Calculated properties

Formula  Case  Method  Remark  Result
V_O with added F near the a-La2O3/a-SiO2 interface  1.8 Å into the amorphous La2O3 from interface 1  r²SCAN  one site in one model; a metastable level in HSE06; the glass itself may hold the carrier; a lower electronic state wasn't relaxed; the same calculation in HSE06 missed its lab check  transition level above valence band of amorphous La2O3 (0/-1) 3.58 eV
V_O near the a-La2O3/a-HfO2 interface  1.2 Å into the amorphous HfO2 from interface 2, at a site bonded to 3 Hf + 1 La  HSE  one site in one model; the glass itself may hold the carrier; a lower structure may be missing; this method missed its lab check  transition level above valence band of amorphous La2O3 (+2/0) 3.98 eV; transition level below conduction band of amorphous La2O3 (+2/0) 0.74 eV; transition level above valence band of amorphous HfO2 (+2/0) 4.73 eV; transition level below conduction band of amorphous HfO2 (+2/0) 0.83 eV